O-modified Ge(100) (1.6 O atoms/nm² added to the clean p(2×2) buckled-dimer surface), recoil ejection of GeO from the surface, kick along the outward normal to the group GeO as a whole with ligands that it shared with its neighbours, which has 3 Ge-Ge, 1 Ge-O and 1 O-Ge bonds to the surface and whose Ge lies 0.82 Å below the highest atom, 1.28 nm² cell at 0 K by r2SCAN meta-GGA (remark: Bader's method divides the host's own bonds unreliably) -> net atomic charge from Bader analysis of the Ge atom about to be kicked 0.91 e, mean Bader charge on the bonded Ge neighbors before the kick 0.33 e
Si₀.₅Ge₀.₅(100) with Si–OH and Ge–H on each dimer, the two orientations alternating along the row, recoil ejection of GeH from the surface, kick along the outward normal to the group GeH as a whole, which has 3 Ge-Si bonds to the surface and whose Ge lies 2.14 Å below the highest atom, 1.22 nm² cell at 0 K by r2SCAN meta-GGA (remark: Bader's method divides the host's own bonds unreliably) -> net atomic charge from Bader analysis of the Ge atom about to be kicked 0.00 e, mean Bader charge on the bonded Si neighbors before the kick 0.50 e